* SnGeO4, (001) film, about 8 Å thick ({101} on the underlying tetragonal axes), with S for the outermost O: PBE VBM depth below vacuum 6.22 eV
* (110) LaSO surface (space group Cmce), film 5.4 angstroms in thickness: PBEsol VBM depth below vacuum 3.99 eV
* (110) rutile-type SiO2 surface, film 5.9 angstroms in thickness: HSE06@PBE VBM depth below vacuum 9.50 eV; vs experiment: SiO2 (amorphous): ionisation energy = 9.4 eV
* GeSe, two-dimensional (2D) nanosheet, at an in-plane biaxial strain of +0.75%: PBE VBM depth below vacuum 5.03 eV